First-principles data

HSE06+D3(BJ) run on SnSeTe (P1) finished: calculated band gap = 0.00 eV